We ran r2SCAN+rVV10 on RbNpSnTe$_3$ (space group P2$_1$/m, No. 11) and found that its VBM offset between the two spin channels is 0.56 eV and its onset of opposite-spin states above the bottom of the conduction band is 0.01 eV.
We ran r2SCAN+rVV10 on Ba$_4$SnP$_4$ (space group P4$_2$/nmc, No. 137) and found that its bulk modulus B$_0$ is 43 GPa.
We ran r2SCAN on Pd$_2$PtAu$_2$ (space group R$\bar{3}$m, No. 166) and found that its g(E$_F$) is 0.83 per eV per atom.
We ran r2SCAN+rVV10 on C$_7$H$_9$FO$_3$ (space group P2$_1$2$_1$2$_1$, No. 19) and found that its electron effective mass for density of states calculations is 10 m_e, its N$_c$ at 300 K is 7.9e+20 cm⁻³, its CB1–CB2 separation is 0.00 eV, its effective mass (holes) is 28 m_e, its hole DOS effective mass is 20 m_e and its effective DOS N$_v$ (T = 300 K) is 2.2e+21 cm⁻³.
When ordered LaNi$_2$Ga$_{0.5}$Al$_{0.5}$ (space group P$\bar{3}$m1, No. 164) is calculated with r2SCAN, the volume-normalised absorption cross-section of a small spherical particle in water over 400–700 nm is 19 μm²/μm³ and the volume-normalised absorption cross-section of a small spherical particle in water over 700–1350 nm is 6.3 μm²/μm³.
We ran r2SCAN on Na$_2$Cr$_2$SiSe$_6$ (space group C2/m, No. 12) and found that its Cr quadrupolar coupling constant C$_Q$ (absolute value) is 2.27 MHz, its highest nuclear quadrupole resonance frequency of chromium is 1.17 MHz, its electric field gradient V$_{zz}$ at Si is -1.08 ×10²¹ V/m² and its asymmetry parameter of the electric field gradient at Si is 0.07.
We ran r2SCAN+rVV10 on InIr4Te8 (space group F-43m) and found that its real part of the dielectric function at 633 nm is 10 and its imaginary relative permittivity (2nk) at 633 nm is 12.
When NaLiWS$_4$ (space group Cmcm, No. 63) is calculated with r2SCAN+rVV10, the E$_f$ is -0.95 eV atom⁻¹.
When Ti$_6$MnBi$_2$ (space group P$\bar{6}$2m, No. 189) is calculated with r2SCAN, the calculated energy band gap is 0.00 eV.
When Nd3NiGaS7 (space group P63) is calculated with r2SCAN, the electron effective mass in the ab plane is 6.1 m_e and the electron effective mass along the c axis is 3.8 m_e.
When CuCrTeO6 (space group P42nm) is calculated with r2SCAN+U, the Cu 3d projected DOS at the Fermi level (states/eV per Cu atom) is 0.47, the Cr 3d projected DOS at the Fermi level (states/eV per Cr atom) is 0.51, the Te 5s projected DOS at the Fermi level (states/eV per Te atom) is 0.011, the Te 5p projected DOS at the Fermi level (states/eV per Te atom) is 0.010 and the O 2p projected DOS at the Fermi level (states/eV per O atom) is 0.14.
We ran r2SCAN on Ca$_8$Ag$_2$Sn (space group C2/m, No. 12) and found that its shortest Ca–Ag distance is 3.05 Å and its shortest Ca–Sn distance is 3.33 Å.
We ran r2SCAN on LaPd2In2 (space group P21/m) and found that its E$_f$ is -0.77 eV atom⁻¹.
When HfPt$_5$Al (space group P4/mmm, No. 123) is calculated with r2SCAN, the Hf 5d orbital occupancy per atom is 2.9, the barycentre of the filled part of the Hf 5d band referenced to the Fermi energy is -3.54 eV, the Pt 5d orbital occupancy per atom is 9.0, the barycentre of the filled part of the Pt 5d band referenced to the Fermi energy is -3.32 eV, the Al 3p orbital occupancy per atom is 2.3 and the barycentre of the filled part of the Al 3p band referenced to the Fermi energy is -3.84 eV.
When orthorhombic calcium stannate is calculated with r2SCAN, the average electron effective mass is 0.42 m_e.
We ran r2SCAN on Bi$_3$O$_5$ (space group C2/m, No. 12) and found that its bulk modulus B$_0$ is 63 GPa.